Computed values

non-crystalline InGaZnO4, Ga atom (neighbours O at 1.83, 1.85, 1.85 and 1.94 Å; nearest metal Zn at 2.86 Å; 4.21 Å from the defect) at an O vacancy holding two H (charge +1; as H2; the missing O was bonded to 2 In and 1 Ga; nearest metals In at 2.1 Å, Ga at 2.3 Å, In at 3.0 Å, Ga at 3.7 Å and Ga at 3.8 Å)
functional: r2SCAN
remark: not checked against measurements; a learned potential made the glass; it may ionize in a larger cell; this method's Ga and In couplings were 30 to 70% too small in two measured radicals; the isotropic part lacks core polarization; this form is never the stable one in HSE06
isotropic ⁶⁹Ga hyperfine coupling: 131 MHz
principal ⁶⁹Ga hyperfine value (smallest in size): 129 MHz
principal ⁶⁹Ga hyperfine value (middle in size): 129 MHz
principal ⁶⁹Ga hyperfine value (largest in size): 134 MHz

a-In-Ga-O (cation ratio In:Ga = 1:2), Ga atom (neighbours O at 1.89, 1.95, 1.98, 2.03 and 2.05 Å; nearest metal Ga at 3.02 Å; 1.79 Å from the defect) at an O vacancy (charge +1; the missing O was bonded to 1 In and 3 Ga; nearest metals Ga at 1.8 Å, Ga at 1.8 Å, Ga at 2.3 Å, In at 2.8 Å and Ga at 3.1 Å)
functional: LAK on r²SCAN geometries
remark: not checked against measurements; a learned potential made the glass; the isotropic part lacks core polarization; this form is never the stable one in HSE06
isotropic ⁶⁹Ga hyperfine coupling: 311 MHz
principal ⁶⁹Ga hyperfine value (smallest in size): 292 MHz
principal ⁶⁹Ga hyperfine value (middle in size): 292 MHz
principal ⁶⁹Ga hyperfine value (largest in size): 350 MHz